First-principles data

[transition-state theory on RPBE//r2SCAN+rVV10] clean Si(001)-2×1, reaction SiH2I2(g) → SiH2I* + I* (dissociative adsorption; the two halves go to neighbouring atoms of two dimers in one row) at whichever two nearby dimer atoms give the lowest path (bare Si and bare Si), 2.36 nm² cell (remark: r2SCAN+rVV10 missed its lab check on barriers; a lower path may exist; a state with two lone dangling bonds may have a lower, spin-polarized form): log₁₀ of the rate of crossing the barrier from the gas, per free site, in s⁻¹, at p = 1 Torr and T = 400 °C = -2.2, log₁₀ of the rate of crossing the barrier from the gas, per free site, in s⁻¹, at p = 1 Torr and T = 600 °C = -1.5, log₁₀ of the rate of crossing the barrier from the gas, per free site, in s⁻¹, at p = 1 Torr and T = 800 °C = -1.0, log₁₀ of the rate of crossing the barrier from the gas, per free site, in s⁻¹, at p = 1 Torr and T = 1000 °C = -0.7
[transition-state theory on rev-vdW-DF2//r2SCAN+rVV10] hydroxylated low-cristobalite SiO2(101) with 4.9 non-geminal silanols per nm², etch step (*CH2)(*O)2SiF + CH3F(g) → (*O)2SiF2 + *CH2(CH3) (CH3F breaking the Si-C back bond; CH2 in place of one of the site's O neighbours), 1.63 nm² surface cell (remark: r2SCAN+rVV10 missed its lab check on barriers): log10 of the rate per vacant site in s⁻¹ for barrier crossing from the gas phase, 1 Torr and 25 °C = -44.2, log10 of the rate per vacant site in s⁻¹ for barrier crossing from the gas phase, 1 Torr and 250 °C = -24.3, log10 of the rate per vacant site in s⁻¹ for barrier crossing from the gas phase, 1 Torr and 600 °C = -13.5, log10 of the surface reaction rate constant in s⁻¹ at 25 °C, from the adsorbed state = -38.8, log10 of the surface reaction rate constant in s⁻¹ at 250 °C, from the adsorbed state = -17.2, log10 of the surface reaction rate constant in s⁻¹ at 600 °C, from the adsorbed state = -5.6